DFT results

* AlTa₂HfC₂ (space group P6₃/mmc, No. 194), Ge on the C site, 1 out of 16: r²SCAN lattice constant a 3.174 Å, lattice constant c 19.28 Å, mean distance from the doped site to its 6 nearest neighbours 2.428 Å, change in volume per atom 2.258 %
* Al₃Ru₂ (space group I4/mmm, No. 139), As on the Ru site, 1 out of 10: r²SCAN lattice constant a 3.117 Å, lattice constant c 14.21 Å, mean distance from the doped site to its 14 nearest neighbours 2.863 Å, change in volume per atom 2.126 %
* Al₄Ga₃N₇ (space group Cm, No. 8): r²SCAN lattice constant a 13.62 Å, lattice constant b 3.130 Å, lattice constant c 7.663 Å
* SnSi7Ge8 (space group C2), Bi substituting for Ge (site 2 of 4), 1 in 24: r²SCAN lattice constant a 7.976 Å, lattice constant b 11.30 Å, lattice constant c 7.967 Å, mean distance from the doped site to its 4 nearest neighbours 2.695 Å, change in volume per atom 1.498 %
* zinc-blende BeSe, Co on the Be site, 1 out of 16: HSE lattice constant a 5.176 Å, mean distance from the doped site to its 4 nearest neighbours 2.391 Å, change in volume per atom 1.888 %
* MgRh4Zn3 (space group R-3m): r²SCAN lattice constant a 4.255 Å, lattice constant c 20.83 Å
* Hf2Sn2PtSe10 (space group Cm): r²SCAN+rVV10 lattice constant a 23.35 Å, lattice constant b 3.772 Å, lattice constant c 8.808 Å, density 6.941 g/cm³, mean distance to the nearest neighbour 2.618 Å, β of the conventional cell 103.0 °
* Co₃V (space group R-3m, No. 166): r²SCAN lattice constant a 4.931 Å, lattice constant c 17.95 Å, density 9.004 g/cm³, mean distance to the nearest neighbour 2.421 Å, shortest distance between two atoms 2.405 Å